Si: silicon with 4 O added and 1 Si removed, structure 296c7c; DFT-r2SCAN; E_rel (start = 0): -0.69 eV